Calculations on monoclinic TiVPtS6 (Cm, monoclinic) with rev-vdW-DF2 yield a volume of 18.4 Å³ per atom.
With WC, we obtain for monoclinic NaBiTi2O6 (C2/m, monoclinic) (remark: doubtful: it includes the strain energy of another functional's geometry) a formation energy of -2.44 eV per atom.
Calculations on cubic SnSiC4As8 (P-43m, cubic) with DFT-PBEsol yield a density of states within about 0.4 eV of the Fermi level of 0.831 states/eV per atom.
Calculations on tetragonal HfRh2Cu (P4/mmm, tetragonal) with DFT-PBEsol yield a formation energy of -0.68 eV per atom.